r²SCAN+rVV10 gives mullite-type Bi2Al4O9 a highest pure quadrupole resonance frequency of bismuth-209 of 93.8 MHz.